Calculated properties

| Compound | Symmetry | Functional | Remark | Harmonic mean of the directional hole effective masses [m_0] |
|---|---|---|---|---|
| Cs3RbN6Cl2 | P4 | PBEsol | doubtful | 2.565 |